Calculated properties

cubic RhTi<sub>7</sub> (space group #225) by HSE06 (remark: doubtful: the average over energy may be far from the value at the Fermi level itself, and can even change the other way) -> density of states within about 0.2 eV of the Fermi level 1.152 states/eV per atom
cubic FeNbF<sub>6</sub> (space group #225), at 1.5 GPa by PBEsol -> density of states within about 0.2 eV of the Fermi level 0.579 states/eV per atom, spin polarisation near the Fermi level -100 %, largest spin moment on one atom 3.494 μB